Computed values

When rhombohedral KLiNb2O6 (space group R3m) (+0.8% isotropic strain within the (0001) plane) is calculated with GGA-PBEsol (remark: doubtful), the hole effective mass (harmonic mean over directions) is 2.068 mₑ.
When a 2D sheet of TiPt2S2Se4 (uniaxially strained by +2% along a shortest lattice vector, transverse dimensions unchanged) is calculated with r2SCAN meta-GGA, the hole effective mass (harmonic mean over directions) is 0.399 mₑ, the strain-induced change in total energy is 3.576 meV per atom and the in-plane uniaxial stress (+ tensile, − compressive) is 1.628 N/m.
We ran rev-vdW-DF2 on Se5S (space group P1) (-1% uniaxial strain along [001]) and found that its hole effective mass (harmonic mean over directions) is 0.276 mₑ, its strain-induced change in total energy is 0.370 meV per atom and its σ_uniaxial (tensile > 0) is -0.438 GPa.
We ran WC on ferroelectric orthorhombic zirconium oxide (-2% isotropic strain within the (001) plane) (remark: doubtful) and found that its hole effective mass (harmonic mean over directions) is 2.328 mₑ.
We ran r²SCAN+D3(BJ)-ATM on BaSnP2O8 (space group C2/m) (+2.4% uniaxial strain along [001], other dimensions held) (remark: doubtful) and found that its hole effective mass (harmonic mean over directions) is 2.339 mₑ.
We ran DFT-LDA on a 2D sheet of germanium monosulfide and found that its hole effective mass (harmonic mean over directions) is 0.211 mₑ and its average two-dimensional elastic modulus E2D is 32.21 N/m.
We ran r2SCAN meta-GGA on orthorhombic Ba2SrTi3O9 (space group Cmmm) (under an applied pressure of 16 GPa) (remark: doubtful) and found that its hole effective mass (harmonic mean over directions) is 1.123 mₑ.
When delafossite copper indium oxide (space group R-3m) is calculated with GGA-PBEsol (remark: doubtful), the hole effective mass (harmonic mean over directions) is 3.264 mₑ.